HISS gives an O vacancy near the interface of amorphous ZrO2 on amorphous SiO2 (5.6 Å into the amorphous SiO2 from interface 2, at a site bonded to 2 Si, Fermi level at the VBM of amorphous ZrO2, against O2 molecules) (remark: one site in one model; includes a wider rearrangement of the stack; not checked against measurements) a defect formation energy in charge state +1 of 2.55 eV.

r²SCAN predicts that a Ge vacancy near the interface of GeO2 on Ge(001) (2.1 Å into the Ge from interface 1, at a site bonded to 4 Ge, Fermi level at the VBM of Ge, against Ge) (remark: one site in one model; includes a wider rearrangement of the stack; its rebonding leaves an atom further out short of a bond; not converged with the cell's size; not checked against measurements) has a defect formation energy in charge state -4 of 3.38 eV.